{"formula": "ZnInGaO4", "sg": "R3m", "case": "Co on In's site, ordered model, neutral", "xc": "r2SCAN meta-GGA", "minimum principal value of the onsite force-constant tensor Φii of the cobalt atom [eV/Å²]": 21.2, "on-site force constant of Co along the intermediate principal axis [eV/Å²]": 22.5, "on-site spring constant k_max of cobalt in the direction of greatest stiffness [eV/Å²]": 22.6}